DFT results

monoclinic ordered Ba₀.₅Ca₀.₅Al₃.₅Ga₀.₅ [P2, no. 3] by LDA => DOS within ~0.4 eV of EF 0.290 states/eV per atom
orthorhombic MnFeCo₂Ni₄ intermetallic [Pmm2, no. 25], copper on the cobalt site (next to 2 Co, 2 Fe, 2 Mn and 6 Ni), 25% Cu doping by PBEsol => DOS within ~0.4 eV of EF 0.957 states/eV per atom, spin polarization P close to the Fermi level -15.95 %, M_tot per cell 20.3 μ_B, largest single-site spin moment (m_max) 3.000 μ_B
cubic cobalt nickel silicide (CoNi₃Si₈) [Pm3̄m, no. 221] by LDA => DOS within ~0.4 eV of EF 0.200 states/eV per atom
tetragonal Zr₂CN [P4/nmm, no. 129] by PBEsol => DOS within ~0.4 eV of EF 0.202 states/eV per atom
orthorhombic titanium silicide (TiSi) [Cmmm, no. 65] by LDA => DOS within ~0.4 eV of EF 0.594 states/eV per atom
orthorhombic Ti₃MoAl₈ intermetallic [Imm2, no. 44], neutral aluminum vacancy (site 1 of 8), 24-atom supercell by vdW-DF-cx => DOS within ~0.4 eV of EF 0.535 states/eV per atom
rhombohedral Hf₂ZrCN [R3m, no. 160], boron on the carbon site, 14.3% B doping by optB88-vdW => DOS within ~0.4 eV of EF 0.528 states/eV per atom
hexagonal tungsten vanadium sulfide (WVS₄) [P6̄m2, no. 187], tantalum on the tungsten site, sublattice concentration 1/4 by vdW-DF-C09 => DOS within ~0.4 eV of EF 0.426 states/eV per atom, spin polarization P close to the Fermi level -15.25 %, M_tot per cell 2.897 μ_B, largest single-site spin moment (m_max) 0.747 μ_B
hexagonal ordered Hf₀.₅Zr₀.₅ [P6̄m2, no. 187] by PBEsol => DOS within ~0.4 eV of EF 1.021 states/eV per atom
alpha-SnO [P4/nmm, no. 129], indium on the tin site, 6.25% In doping by r2SCAN+D3(BJ) => DOS within ~0.4 eV of EF 0.083 states/eV per atom
trigonal GeSi₃C₃Sn [P3m1, no. 156], neutral silicon vacancy (site 1 of 3), 32-atom supercell by PBEsol => DOS within ~0.4 eV of EF 0.170 states/eV per atom
nickel gallium sulfide (NiGa₂S₄), neutral sulfur vacancy (3-fold site) in a sheet, 28-atom supercell by PBEsol (remark: doubtful) => DOS within ~0.4 eV of EF 0.358 states/eV per atom, spin polarization P close to the Fermi level 0.97 %, M_tot per cell 2.811 μ_B, largest single-site spin moment (m_max) 0.828 μ_B
rhombohedral ordered InAs₀.₄Sb₀.₆ [R3m, no. 160], magnesium on the indium site (site 2 of 5), 6.67% Mg doping by r2SCAN (remark: doubtful) => DOS within ~0.4 eV of EF 0.137 states/eV per atom
SnPtSSe3 [P3m1], neutral Li interstitial, 24-atom cell by optB88-vdW => DOS within ~0.4 eV of EF 0.221 states/eV per atom
In2Ga2AsN3 [Pm] by revPBE => DOS within ~0.4 eV of EF 0.111 states/eV per atom
tetragonal LaB₄C₂ [P4/mmm, no. 123] by r2SCAN => DOS within ~0.4 eV of EF 0.246 states/eV per atom
rhombohedral magnesium zinc nitride (Mg₃ZnN) [R3̄m, no. 166], neutral nitrogen vacancy, 40-atom supercell by LDA (remark: doubtful) => DOS within ~0.4 eV of EF 0.283 states/eV per atom
Ba3Ac [P63/mmc] by r2SCAN => DOS within ~0.4 eV of EF 1.760 states/eV per atom
monoclinic zirconium titanium palladium silicide (Zr₂TiPdSi₄) [Pm, no. 6] by AM05 => DOS within ~0.4 eV of EF 0.454 states/eV per atom
orthorhombic titanium niobium germanide (TiNbGe₄) [F222, no. 22], tantalum on the titanium site, 25% Ta doping by WC => DOS within ~0.4 eV of EF 0.374 states/eV per atom
trigonal Al₂Cu intermetallic [P3̄m1, no. 164], neutral carbon interstitial, 27-atom supercell by r2SCAN => DOS within ~0.4 eV of EF 0.271 states/eV per atom
trigonal TaMo₃S₄Se₄ [P3m1, no. 156] by rev-vdW-DF2 (remark: doubtful: the average over energy may be far from the value at the Fermi level itself, and can even change the other way) => DOS within ~0.4 eV of EF 0.212 states/eV per atom
AlB2-type HfB2 [P6/mmm] by r2SCAN => DOS within ~0.4 eV of EF 0.080 states/eV per atom
rhombohedral strontium calcium iridium oxide (SrCaIr₃O₈) [R3m, no. 160], neutral calcium-on-iridium antisite defect, 26-atom supercell by PBEsol => DOS within ~0.4 eV of EF 0.540 states/eV per atom
MgZn [P63/mmc] by RPBE (remark: doubtful) => DOS within ~0.4 eV of EF 0.291 states/eV per atom
trigonal zirconium tantalum carbide (ZrTa₅C₆) [P3̄m1, no. 164], neutral tantalum vacancy (site 1 of 3), 36-atom supercell by rev-vdW-DF2 => DOS within ~0.4 eV of EF 0.272 states/eV per atom
Pt3SSe5 [P3m1] by PBE+D3(BJ) => DOS within ~0.4 eV of EF 0.243 states/eV per atom
A15 Nb₃Ge by PBE (remark: doubtful: the average over energy may be far from the value at the Fermi level itself, and can even change the other way) => DOS within ~0.4 eV of EF 1.018 states/eV per atom
trigonal TaNbCN [P3m1, no. 156] by PBEsol => DOS within ~0.4 eV of EF 0.378 states/eV per atom
Hf2NbWO8 [P1] by MS2 (remark: doubtful: the average over energy may be far from the value at the Fermi level itself, and can even change the other way) => DOS within ~0.4 eV of EF 0.366 states/eV per atom
rhombohedral ordered Ge₀.₁₂₅Si₀.₈₇₅ [R3, no. 146] by PBE => DOS within ~0.4 eV of EF 0.119 states/eV per atom
monoclinic ordered Sn₀.₂Ge₀.₈ [C2/m, no. 12], neutral tin-on-germanium antisite defect (site 2 of 4), 30-atom supercell by PBEsol => DOS within ~0.4 eV of EF 0.066 states/eV per atom